Calculated properties

amorphous indium gallium zinc oxide with an atomic ratio of In:Ga:Zn = 5:1:3, Zn atom (bonded to 5 O; 3.91 Å from the defect) at two interstitial H from a split H2 (charge 0; as one H on metal and a hydroxyl; the metals nearest to either H are Zn at 1.7 Å, Zn at 2.0 Å, In at 2.5 Å, In at 2.6 Å and In at 2.6 Å) by r2SCAN (remark: such values missed their lab check; a learned potential made the glass) => quadrupole coupling C_Q of ⁶⁷Zn 12.1 MHz, field-gradient asymmetry η 0.41
amorphous indium gallium zinc oxide with an atomic ratio of In:Ga:Zn = 1:1:2, Ga atom (bonded to 4 O; 3.92 Å from the defect) at an O vacancy with one H 3.7 Å away (charge -1; as H on metal; the missing O was bonded to 2 Ga and 1 Zn; the metals nearest to the vacant site are Zn at 1.4 Å, In at 1.9 Å, Zn at 2.3 Å, Ga at 3.0 Å and Zn at 3.3 Å) by HSE06 on r²SCAN geometries (remark: such values missed their lab check; a learned potential made the glass; metals trap two of the electrons, and in HSE06 such forms are almost never as stable as charge +1) => quadrupole coupling C_Q of ⁷¹Ga 16.5 MHz
ZnTe in F-43m, interstitial H next to interstitial H, charge 0, nearly D2d symmetry, local vibrational mode: the 2nd highest of 4, mainly a rattling of the whole H2 molecule, 2-fold degenerate by r2SCAN => isotope shift of the harmonic wavenumber (D in place of H at both of the defect's H) -165.5 cm-1, harmonic H/D wavenumber ratio (D in place of H at both of the defect's H) 1.409
Al(C₂H₅)₃ on Al-precovered (17.1 nm⁻²), Al-terminated Al₃Ti(110), supercell area of 1.4 nm² by RPBE//rev-vdW-DF2 (remark: the same calculation in rev-vdW-DF2 missed its lab check on clean surfaces) => adsorption energy (negative if bound) 0.20 eV
gallium(III) nitride (GaN), (Mn_Ga–Si_Ga) defect complex, charge 0, Cs symmetry, local vibrational mode: the 3rd highest of 8, mainly a stretch of N-Si by HSE06 at r²SCAN's lattice (remark: may lie within the host's longitudinal optical band) => harmonic wavenumber 775 cm-1
interstitial oxygen in amorphous indium zinc oxide (In:Zn = 5:1), at a site where it sits at charge 0 as a peroxide ion, one O bonded to Zn at 2.02 and 2.04 Å and In at 2.26 Å, the other O to In at 2.14 and 2.15 Å by DD-PBE0 (remark: a learned potential made the glass; not checked against measurements, and a related check on crystals missed; a single hole may be bound too weakly; one site in one model; includes a lasting rearrangement of the glass) => transition level below conduction band (0/-1) 1.03 eV, transition level below conduction band (-1/-2) 0.57 eV, transition level above valence band (0/-1) 1.51 eV, transition level above valence band (-1/-2) 1.96 eV
reaction Al(C2H5)(Cp)* → Al(C2H5)* + (Cp)* on Al-terminated Ni2Al3(10-11) by harmonic transition-state theory on optB88-vdW//rev-vdW-DF2 (remark: the same calculation in rev-vdW-DF2 missed its lab check on barriers; an adsorbate's ring lies on the surface, and has nearly left its metal; the saddle has no imaginary mode on a rigid slab) => log10 of the forward rate constant in s⁻¹ (200 °C) 12.5, log10 of the forward rate constant in s⁻¹ (300 °C) 12.5, log10 of the forward rate constant in s⁻¹ (400 °C) 12.5
hydroxylated (101) face of α-cristobalite SiO₂ with 4.9 OH nm⁻² present as single silanols, band of the Hf-O stretch of OH bonded to Hf (one mode per cell) at the reacting site after the step O-Hf(C5H5)(NMe2)(OH)* + H2O → O-Hf(C5H5)(OH)2* + HNMe2 (earlier: HfCp(NMe2)3 binds at O-H and loses NMe2 as HNMe2, then H2O replaces the grafted group's NMe2 with OH, releasing HNMe2), 1.6 nm² surface cell by rev-vdW-DF2 (remark: such values missed their lab check in r2SCAN+rVV10; the product may have lower forms; less sure, as it couples to atoms that were held) => harmonic wavenumber 577 cm-1
S diffusion along the coincidence interface of Ir(111) with bcc Ta(110), 6:5 coincidence cell, rotation angle 19.5°, Ta strained by 0.8% and -1.3% by r2SCAN (remark: this method missed its lab check; an idealized interface; metastable, as the host can rebuild around the defect; may depend on the cell's width; the defect probably lies lower away from the interface) => activation energy in the easiest direction minus the bulk's -2.17 eV, activation energy in the easiest direction minus the bulk's, plus the segregation energy -3.76 eV
4-layer GaS stack with AbbA BaaB AbbA BaaB stacking, stacking written from the bottom layer up, anion sites capitalized by HSE06 on r²SCAN+rVV10 geometries (remark: not checked against measurements) => valence band maximum relative to the vacuum above (at Γ) -6.283 eV, share of the valence band maximum on layer 1 from the bottom 13 %, share of the valence band maximum on layer 2 from the bottom 37 %, share of the valence band maximum on layer 3 from the bottom 37 %, share of the valence band maximum on layer 4 from the bottom 13 %, conduction band minimum relative to the vacuum above (at M) -3.753 eV
diffusion of the pair of substitutional Cu and a vacancy on N sites along the Σ13 (510)[001] symmetric tilt grain boundary in rock-salt TiN by RPBE (remark: not checked against measurements; a path might leave an antisite behind) => migration barrier (along [1-50]) 5.17 eV, migration barrier in the easiest direction minus the bulk's -0.02 eV, migration barrier in the easiest direction minus the bulk's, plus the segregation energy -3.72 eV
Ir(111) (clean surface), ordered monolayer of the phosphonic acid C10H6F17O3P (R-PO(OH)2 → RPO3H* + ½ H2, R = 1H,1H,2H,2H-perfluorodecyl), grafting density 3.14 molecules/nm², 2 per simulation cell by r²SCAN+rVV10 on rev-vdW-DF2 geometries (remark: not checked against measurements) => work function of the uncoated surface 5.64 eV
diamond (carbon), Cl_C center, overall spin moment 3 μB when the defect charge is 0, 2 μB when it is -1 by r2SCAN (remark: the spin is unsure; from an extrapolated curve; such barriers missed their lab check, and real ones can be far lower) => classical capture barrier from the configuration-coordinate curves (electron capture at charge 0) 0.20 eV
bare (111)-oriented Al, band of the Al-N stretch of N bonded to Al, two C and Hf (mixed with the motion of the slab's own bonds; one mode per cell) at the reacting site after the step Hf(NMe2)4 → Hf(NMe2)3* + NMe2*, 1.1 nm² surface cell by rev-vdW-DF2 (remark: not checked against measurements; the product may have lower forms) => infrared intensity (per cell, field normal to the surface) 0.6 km/mol
As₂Se₃ in non-crystalline form, reaction Se-Se + H2O → Se-OH + H-Se of one molecule with one Se-Se bond, at one 2.31 Å bond picked as typical, with the attacked Se bonded to 1 Se and 1 As, and the leaving Se to 1 Se and 1 As at an angle of 103° to the bond, before the molecule comes by r²SCAN+rVV10 (remark: a learned potential made the glass) => Bader charge of the attacked Se -0.18 e, Bader charge of the leaving Se -0.14 e
Ti–O scission reaction between HF and a water-solvated titanium silicate cluster (Ti(OH)₃-OSi(OH)₃), explicit solvation by 3 further H2O, 1 mol dm⁻³ etchant, mechanism in which the metal first coordinates the new ligand by LC-ωPBE-D3(BJ)/SMD//B3LYP-D4 (remark: this method missed its lab check; the change with temperature is unreliable; the metal has fewer neighbors than in many solids, so may react far more easily than its film; the metal may hold too few waters; ωB97M-V's barriers on metals are below measured ones; forms with a further bridge, which can be much lower, were left out) => log10 of the Eyring rate per bond in s⁻¹ (80 °C, 1 mol/L of etchant) 7.5
(2×1)-reconstructed Si(100) surface with each dimer capped by one NH₂ and one H and all NH₂ on the same side of the row, band of the Si-N stretch of NH2 bonded to Hf and Si (one mode per cell) at the reacting site after the step N-H* + HfCl4 → N-HfCl3* + HCl, 1.2 nm² surface cell by r²SCAN+rVV10 (remark: not checked against measurements; the product may have lower forms) => infrared intensity (per cell, field normal to the surface) 11 km/mol
Ir atom inserted into amorphous LaAlO₃, averaged over the lowest-energy site in each cell by r²SCAN+rVV10 on r²SCAN geometries (remark: not checked against measurements; a learned potential made the glass) => transition level above valence band (+3/+2) 1.07 eV, transition level above valence band (+2/+1) 1.73 eV, transition level above valence band (+1/-1) 2.46 eV
the gas-phase dissociative ionization e⁻ + InBr3(OMe2) → InBr3⁺ + Me2O + 2 e⁻ by CCSD(T)//ωB97X-D3(BJ) (remark: not checked against measurements) => thermochemical threshold energy at 0 K 11.28 eV
fluorinated ZnO(101̄0) (wurtzite) with F at 11.9 per nm², surface O atom (bonded to 2 Zn, and to Ta of the adsorbate; 1.4 Å below the adsorbate-free surface's top heavy atom) beside reacted TaCl5 (split into Cl4Ta (on F, O and Zn) and Cl (on Zn)), adsorption density 0.75 nm⁻² by r²SCAN on r²SCAN+rVV10 geometries (remark: the surface is metastable, as it has a lower form; other products may be lower) => Bader charge of O (ground state) -1.15 e, Bader charge of O (with the core hole, counting its charge) -0.74 e
4H-carborundum in P6₃mc, (Ga_Si–Si_C) defect complex, 4H polytype, charge 0, spin 1/2, on the hexagonal site of Si and the quasi-cubic site of C, about Cs symmetry, nucleus: C with 3 Si at 1.85 to 1.86 Å and 1 Ga at 1.95 Å, 3.28 Å from the atom with the most spin by r²SCAN on HSE06 geometries (remark: in a test radical the isotropic part was over 25% off the all-electron value) => isotropic ¹³C hyperfine coupling a 8.73 MHz, axial ¹³C hyperfine coupling b (A∥ = a + 2b) 4.82 MHz
the reaction MoHCp(CO)3* → MoCp(CO)3* + H* on Mo(110) precovered with 9.1 NH per nm², 1.75 nm² cell by harmonic transition-state theory on optB88-vdW//rev-vdW-DF2 (remark: the same calculation in rev-vdW-DF2 missed its lab check on clean surfaces' barriers; the layer has a lower arrangement that the search missed; no saddle was found on the path; may be too fast, as any rise to the separated fragments isn't counted) => log10 of the reaction probability per collision from the gas (300 °C, if the layer doesn't block it) 0.0
Pt2Si in I4/mmm, free-standing 0.66 nm thick (101) film, 6 atomic layers, both faces Pt-terminated and cut 0.82 Å above the next Si layer, 300 K, current along [010] by RPBE on rescaled r²SCAN geometries (remark: not checked against measurements) => ballistic conductance per width 4.15 G₀/nm, ballistic conductance per cross-sectional area 0.483 ×10¹⁵ S/m², ratio to the bulk's ballistic conductance per area 0.988, ratio to the bulk's conductivity (at the same constant relaxation time) 0.925
Pt on Si's site near the interface of pseudomorphic Si0.75Ge0.25 on Si(001), 2.1 Å into the Si0.75Ge0.25 from interface 1, at a site bonded to 4 Si by TASK (remark: one site in one model; one charge is only metastable) => transition level above valence band of Si0.75Ge0.25 (+2/+1) -0.24 eV, transition level above valence band of Si0.75Ge0.25 (+1/0) -0.08 eV, transition level above valence band of Si0.75Ge0.25 (-1/-2) 0.87 eV